Computed values

amorphous Ga-Zn oxide (Ga:Zn = 1:1), O atom (neighbours Ga at 1.85 Å (which has 4 O), Zn at 1.92 Å (4 O), Zn at 2.02 Å (4 O)), defect-free, quenched sample 5, 1 eV broadening, energy scale calibrated to ZnO's measured peak | LAK with a full core hole on r2SCAN geometries (remark: such values missed their lab check; a learned potential made the glass) | O K-edge absorption onset at a cross section of 0.25 Mb 532.21 eV | O K-edge absorption centroid position in the 528–548 eV window 538.61 eV | energy of the 1st of 4 peaks in the oxygen K-edge X-ray absorption spectrum 534.6 eV | O K-edge absorption peak energy (2nd of 4 peaks) 537.7 eV | O K-edge XANES peak position (peak 3 of 4) 543.2 eV | photon energy of the 4th of 4 absorption maxima at the oxygen K edge 545.3 eV